DFT results

tetragonal cesium silver magnesium telluride CsAgMgTe2 in I-4m2, tetragonal was studied in DFT-HSE06, where its computed band gap equals 2.48 eV.
Within PBE0, orthorhombic ordered SrAuAs0.75P0.25 in Imm2, orthorhombic (-1.5% (001) biaxial strain, out-of-plane dimension fixed) is found to have a computed band gap of 1.27 eV.
Within CAM-B3LYP+SOC, rhombohedral lanthanum bismuth scandium oxide LaBiSc2O6 in R3, rhombohedral (fixed LaBiAl2O6 cell) is found to have a computed band gap of 6.18 eV.
tetragonal strontium aluminum telluride SrAl2Te4 in P4/nbm, tetragonal (-1% (110) biaxial strain) was studied in DFT (LDA), where its computed band gap equals 1.16 eV.
tetragonal BaAgAl intermetallic in P4/nmm, tetragonal was studied in DFT-r2SCAN, where its computed band gap equals 0.00 eV.
Within DFT-HSE06, trigonal GaAl2BP4 in P3m1, trigonal (+0.5% (0001) biaxial strain) is found to have a computed band gap of 1.53 eV.
Within DFT-HSE06, orthorhombic Rb2PdF2Br2 in Pmm2, orthorhombic is found to have a computed band gap of 2.60 eV.
Within DFT-HSE06, rhombohedral In2PBi in R3m, rhombohedral (fixed In2PSb cell) is found to have a computed band gap of 0.00 eV.
tetragonal beryllium zinc sulfide BeZnS2 in I-42d, tetragonal was studied in SG4, where its computed band gap equals 2.93 eV.
Within rSCAN, orthorhombic Ti2IrAl5 intermetallic in C222, orthorhombic is found to have a computed band gap of 0.00 eV.
Within DFT (LDA), hexagonal zirconium disulphide (ZrS2) in P6_3mc, hexagonal (fixed VS2 cell) is found to have a computed band gap of 0.00 eV. When unstrained ZrS2 (P-3m1) is measured, the band gap is 1.82 eV.
tetragonal magnesium cadmium tungsten nitride MgCd2WN4 in I-42m, tetragonal (fixed MgZn2WN4 cell) was studied in DFT-PBEsol, where its computed band gap equals 1.92 eV.
monoclinic ordered BiSeI0.5Br0.5 in Pm, monoclinic was studied in DD-r²SCANH, where its computed band gap equals 2.18 eV.
Within DFT-HSE06, tetragonal Ba2Zn2AsSbF2 in P4mm, tetragonal is found to have a computed band gap of 0.56 eV.
hexagonal titanium rhenium silicide TiReSi in P-62m, hexagonal was studied in DFT-HSE06, where its computed band gap equals 0.00 eV.
Within HSEsol, KYTe2 in R-3m is found to have a computed band gap of 1.87 eV.
Within DFT-r2SCAN, AlB4N5 in I-4m2 is found to have a computed band gap of 3.90 eV.
Pb5HgSe3Te3 in P3m1 was studied in WC, where its computed band gap equals 0.45 eV.
Within DFT-HSE06, orthorhombic gallium bismuth oxide GaBiO4 in Cmmm, orthorhombic (strained +4.5% in shear between [100] and [001]) is found to have a computed band gap of 1.11 eV.
trigonal ordered InP0.5As0.25Sb0.25 in P3m1, trigonal (-1% (0001) biaxial strain) was studied in DFT-HSE06, where its computed band gap equals 0.00 eV.
cubic magnesium thallium nitride Mg3TlN in Pm-3m, cubic was studied in WC, where its computed band gap equals 0.00 eV.
cubic potassium lithium phosphide KLi2P in Fm-3m, cubic was studied in MN15, where its computed band gap equals 4.17 eV.
Within DD-r²SCANH, tetragonal potassium calcium bismuth arsenide K2Ca2BiAs in P4mm, tetragonal is found to have a computed band gap of 2.19 eV.
SrCoS2O8 in C2/m (on the lattice of BaCoS2O8) was studied in DFT-HSE06, where its computed band gap equals 4.96 eV.